Simulation summary

- short-circuited Mo(110)/wurtzite Al$_{0.67}$Sc$_{0.33}$N(0001)/Mo(110) capacitor, 8 cation planes thick, ordered alloy with zigzag chains of the rarer cation, bcc Mo strained to fit the film, single domain, with 1/3 O added for each outermost cation at its top interface: TASK on r2SCAN+rVV10 geometries (remark: not checked against measurements; an interface reacted) ΔΦ$_{Bn}$ (mean of top and bottom interfaces, up minus down polarization) -0.33 eV
- SiH$_2$CH$_3$ adsorbed on the Si/Ti termination of Ti$_5$Si$_3$(0001): rev-vdW-DF2 (remark: this method missed its lab check; the program warned about an electronic state) energy of formation from CH$_4$(g), SiH$_4$(g) and H$_2$(g) -1.96 eV
- Hf(CH$_3$O)* + H* → Hf* + CH$_3$OH* on Si-terminated HfSi(210) (axes b < c < a): harmonic transition-state theory on r2SCAN+rVV10//rev-vdW-DF2 (remark: the same calculation in rev-vdW-DF2 missed its lab check on barriers; the saddle is only one stage's, and another may be higher; the barrier may be too low, as DFT didn't follow the whole path; DFT didn't follow the whole path) log10 k$_{fwd}$ (s⁻¹ per site, unit coverages) at 200 °C -14.2, log10 k$_{fwd}$ (s⁻¹ per site, unit coverages) at 300 °C -9.4, log10 k$_{fwd}$ (s⁻¹ per site, unit coverages) at 400 °C -5.9, log10 of the reverse rate constant in s⁻¹ at 300 °C, per site at unit coverages 6.2
- MgZnO$_2$ in space group Pmc2₁ with 3.12% In substitution on the Mg sublattice, 6.6×10²⁰ cm⁻³, ordered alloy host at its undoped r2SCAN lattice constants, with a periodic neutral impurity array: DFT-r2SCAN (remark: not checked against measurements) average linear lattice expansion if the cell were free to relax 0.248 %, a-axis strain for a fully relaxed cell 0.240 %, Δb/b₀ on relaxing the cell 0.212 %, Δc/c upon cell relaxation 0.292 %, linear lattice strain per unit dopant concentration 3.75 Å^3, calculated band gap change due to dopant-induced lattice strain alone -0.024 eV